formula  space group  system  theory  remark  result
trigonal Ba3PoSe2  P-3m1  (10-10) facet, 12.3 Å film  HSE06 hybrid DFT  -  theoretical energy gap 1.76 eV
hexagonal ordered GaTe0.5Se0.5  P-6m2  neutral Ga vacancy (V(Ga)) (next to 1 Ga and 3 Se), 32-atom cell  r2SCAN+D4  doubtful: the moment doesn't fit the electron count, so bands are partly filled on this k-mesh  total spin moment per cell 0.556 μB; maximum spin magnetic moment on a single atom 0.036 μB
tetragonal AlPb2Ti5  I4/mcm  -  r2SCAN+SOC  -  density of states N(E) averaged over approximately EF ± 0.4 eV 1.044 states/eV per atom
tetragonal FeMn2Ni2Pd  P4mm  (110) facet, 7.7 Å film  HSE06 hybrid DFT  doubtful: it includes the strain energy of another functional's geometry  surface energy per unit area 1.63 J m-2
Ti4GeN3  P63/mmc  In substituting for Ge, 16.7% In  BEEF-vdW  -  density of states N(E) averaged over approximately EF ± 0.4 eV 0.453 states/eV per atom
hexagonal GaNiTa  P-62m  (10-10) facet, 21.7 Å film  r2SCAN+rVV10  -  work function Φ 4.36 eV
cubic MgPtRhSc  F-43m  (110) facet, 4.5 Å film  HSE06 hybrid DFT  doubtful: it includes the strain energy of another functional's geometry  surface energy per unit area 1.49 J m-2
monoclinic Au2CsK3Sb2  Pm  neutral Au vacancy (V(Au)), 32-atom cell, from the pure elements  r2SCAN meta-GGA  doubtful  E_f 1.31 eV
Mg2ZrTiO6  P21/c  -  DFT (PBEsol)  doubtful  conduction-band effective mass 1.11 m₀
orthorhombic BiO4V  Pnna  Mo on the vanadium site (Mo(V)), 1 in 8  PBEsol+DMFT  -  largest persistent d-electron local moment in the paramagnet 0.432 μB; largest instantaneous d-electron local moment 1.519 μB
MnO2  -  (001)-oriented slab, about 10 Å thick, with S for the outermost O  r2SCAN meta-GGA  -  maximum spin magnetic moment on a single atom 2.828 μB
MgY3Ir3Zn2  Amm2  (010) surface, 6.1 Å film  HSE06 hybrid DFT  -  density of states N(E) averaged over approximately EF ± 0.2 eV 0.441 states/eV per atom
monoclinic S4SbSc4  C2/m  -  r2SCAN meta-GGA  -  heat of formation -1.94 eV atom⁻¹
monoclinic Al4AsIn4P7  P2  -  DD-r2SCANH  -  theoretical largest gap near EF 2.256 eV; theoretical energy separation between the highest filled and lowest empty states 2.256 eV
trigonal Sn7Ti10  P-31m  (10-10) facet, 14.1 Å film  DFT (PBEsol)  -  density of states N(E) averaged over approximately EF ± 0.2 eV 1.093 states/eV per atom
Sc2FeSiSn  C2/m  neutral Si interstitial, 30-atom cell  HSE06 hybrid DFT  -  density of states N(E) averaged over approximately EF ± 0.4 eV 0.401 states/eV per atom